[r2SCAN meta-GGA] 4H-silicon carbide, Al_Si–V_C, h site of C, k site of Si, net magnetization 0 μB in the +1 charge state and 1 μB in the 0 charge state, +1 charge state in a metastable structure (remark: such values missed their lab check): spectral width of the emission at T = 0 K (e⁻ capture, initial q = +1) = 0.34 eV, FWHM at 0 K of the luminescence from hole capture by a centre of charge 0 = 0.38 eV
[HISS] wurtzite AlN (P63mc), Au on Al's site, net spin 1 μB at charge -1 and 0 μB at charge -2 (remark: such values missed their lab check): spectral width of the emission at T = 0 K (e⁻ capture, initial q = -1) = 0.45 eV